Simulation summary

Q: What does PBEsol give for NiAg4Al5 [P3m1] (-1% biaxial strain in the (0001) plane)?
A: The volume is 15 Å³/atom.

Q: What does r2SCAN+rVV10 give for C16Co3CrNO14 [P2_1/m] (at p = 2 GPa)?
A: The volume is 13 Å³/atom.